First-principles data

compound; case; functional; remark; Arrhenius activation energy of the reaction from the adsorbed state (250 °C) [eV]; log10 of the prefactor of the reaction from the adsorbed state in s⁻¹ (250 °C); log10 of the rate constant of the reaction from the adsorbed state in s⁻¹ (250 °C); log10 of the reverse rate constant in s⁻¹ (250 °C); Arrhenius activation energy of desorption of the gaseous product (250 °C) [eV]; log10 of the prefactor of desorption of the gaseous product in s⁻¹ (250 °C)
amorphous SiO2 surface bearing 4.1 OH groups per nm²; "reaction O-H* + Ru(EtCp)2 → O-Ru(EtCp)* + EtCpH (Ru(EtCp)2 = bis(ethylcyclopentadienyl)ruthenium) at a full inhibitor layer of hexamethyldisilazane (bound by SiMe3(NHSiMe3) + H* → SiC3H9* + SiC3H11N; 2.8 per nm²), less one molecule per cell,, at a gas pressure of 10 Pa, in a 1.45 nm² simulation cell"; transition-state theory on r2SCAN+rVV10; "not checked against measurements; one patch of a glass that a learned potential made; the slab has a lower form; with estimated vibrations"; 2.27; 11.1; -10.8; 5.6; 1.17; 17.7